Simulation summary

At the PET-OMAD-S (machine-learned potential) level, a neutral Ga-on-Al antisite (site 1 of 2) in In3GaAl2P6 [Pm] (24-atom cell, from the pure elements) shows an E_form of 0.36 eV. At the DFT (r2SCAN) level, a neutral Nb-on-Fe antisite (site 1 of 4) in Y3NbFe8 [Cm] (36-atom cell) shows a mean outward displacement of first-shell atoms from the defect site of 0.061 Å and a largest displacement magnitude among host-lattice atoms of 0.080 Å. According to DFT (r2SCAN), Nb3C2(0001) [R-3c, #167] (15.0 Å thick) has a surface energy of 3.31 J/m². According to hybrid DFT (HSE06), a neutral Si monovacancy (site 2 of 6) in Si6CGe5 [Pm, #6] (24-atom supercell, referenced to the pure elements) (remark: doubtful: it includes the strain energy of another functional's geometry) has an E_form of 2.78 eV. At the hybrid DFT (HSE06) level, Hf replacing Nb (6-fold site) in LuAlNb2O8 [P1, #1] (site fraction 1/6) shows a lattice parameter along the a axis of 3.870 Å, a unit-cell parameter b of 6.660 Å, a c lattice constant of 6.855 Å, a ⟨d⟩ from the doped site to its 6 NNs of 2.096 Å and a relative change in mean atomic volume of 1.210 %. At the SevenNet-0 (machine-learned potential) level, BiGaO3 [P2_1/c, #14] shows a G_H of 24.03 GPa, a polycrystalline Young's modulus (Hill) of 61.86 GPa, a polycrystalline Poisson's ratio ν (Hill average) of 0.287, a polycrystalline longitudinal sound velocity of 3.336 km/s, a polycrystalline shear wave velocity of 1.823 km/s and a Θ_D (elastic) of 245.4 K. According to r²SCAN+D3(BJ)-ATM, Bi replacing Zr in Hf3ZrS7Te [P3m1, #156] (site fraction 1/4) (remark: doubtful: it includes the strain energy of another functional's geometry) has a substitutional energy of 4.51 eV. At the r²SCAN-L level, Sr2PdGa3(11-20) [P-6m2, #187] (8.7 Å thick) shows an average DOS within approximately ±0.2 eV of the Fermi level of 0.735 states/eV per atom. According to DFT (r2SCAN), Cr replacing Mn in stannite-type CuMn2InSe4 [I-42m, #121] (site fraction 1/8) has a total spin moment per cell of 1 Bohr magnetons and a largest atomic spin magnetic moment of 4.364 Bohr magnetons. At the hybrid DFT (HSE06) level, NbC [Amm2] shows a computed VBM–CBM gap of 0.00 eV. When NbC (phase not stated) is measured, the band gap is 0 eV (a metal, no gap). At the DFT-PBEsol level, Mg2NiAg(110) [Fm-3m, #225] (8.9 Å thick) shows an average DOS within approximately ±0.2 eV of the Fermi level of 0.452 states/eV per atom. According to EAM (force field), Pt6CuNi3Al6 [I4mm, #107] (remark: doubtful: it relaxed to a cell whose proportions differ from the given one's by over 8%) has a compression modulus of 161 GPa.